At the r2SCAN level, FeMn₁₀Ge₉N₂₀ (I4̄) shows a ΔE_f of -0.38 eV atom⁻¹.
At the r2SCAN level, ZrHf₂B₂C₂ (R3m) shows a ΔE_f of -1.03 eV atom⁻¹.
According to r²SCAN+D4, SiB₂C₄SOClF₂₇ (P1) has a ΔE_f of -2.31 eV atom⁻¹.
At the r2SCAN level, γ′-Fe₄N (Pm3̄m) shows a ΔE_f of -0.06 eV atom⁻¹. When it is measured, the formation enthalpy is -2.6 kcal/mol, or -0.0225 eV/atom (γ' face-centred cubic).
According to r2SCAN, Sr4Ge3O10 (I4/mmm) has a ΔE_f of -2.54 eV atom⁻¹.
At the r²SCAN+rVV10 level, Mg₃BO₃F₃ (P6₃/m) shows a ΔE_f of -3.38 eV atom⁻¹.
At the r²SCAN+rVV10 level, Bi₂Pd (I4/mcm) shows a ΔE_f of -0.16 eV atom⁻¹.
At the r²SCAN+U level, AlCr12Rh7O48 (R3) shows a ΔE_f of -1.52 eV atom⁻¹.
At the r2SCAN level, Ta₆Ba₃Si₄O₂₆ (P6̄2m) shows a ΔE_f of -3.23 eV atom⁻¹.
According to r2SCAN, Cr₂Ag₂O₇ (P1̄) has a ΔE_f of -1.38 eV atom⁻¹. Experiment gives Cr2Ag2O7 (P-1) a formation enthalpy of -1218 kJ/mol, or -1.148 eV/atom (298 K).
At the r2SCAN level, Os₄ReZr₅ (P4/m) shows a ΔE_f of -0.57 eV atom⁻¹.
At the r²SCANh level, Mg₂Ga₂C₅N₁₀ (C2/c) shows a ΔE_f of -0.35 eV atom⁻¹.